Simulation summary

crystal	space group	case	functional	result
monoclinic P21/c HfO₂ with 6.25% cation-site Ba doping and 3.12% of O sites vacant for charge compensation	-	0 GPa, Hf₃₀Ba₂O₆₂ quasirandom supercell, single configuration	r2SCAN+rVV10	density 9.786 g/cm³; effective polar phonon frequency 320 cm-1
Ru (ruthenium)	No. 194	randomly located nitrogen interstitial defects (N_i), c = 12.0/100 per lattice site	PBEsol	density 12.1 g/cm³; volume change from the perfect crystal with as many sites (uncertain by 0.5 points or more) 6.8 %
tetragonal (P42/nmc) ZrO2 with Si on 6.25% of the cation sites, with the dopants filling adjacent cation planes in turn, normal to the polar phase's c axis	-	stress-free, Zr30Si2O64 cell	r2SCAN+rVV10	density 5.950 g/cm³; effective polar phonon frequency 234 cm-1
Ce-doped monoclinic ZrO₂ (P21/c) with 12.5% of the cations substituted and the dopants clustered on neighboring sites	-	no external stress, supercell composition Zr₂₈Ce₄O₆₄	r2SCAN+rVV10	density 5.968 g/cm³; effective polar phonon frequency 331 cm-1